First-principles data

gas-phase reaction [TiH4]2 → 2 TiH4 by PBE0-D3(BJ) (remark: not checked against measurements) → enthalpy change of dissociation at 298 K 193.4 kJ mol⁻¹, ΔrS(298 K, 1 bar) 130 J/(mol K)
the gas-phase reaction [GaCl2(NMe2)]2 → 2 GaCl2(NMe2) by PBE0-D3(BJ) (remark: not checked against measurements) → enthalpy change of dissociation at 298 K 232.6 kJ mol⁻¹, ΔrS(298 K, 1 bar) 221 J/(mol K)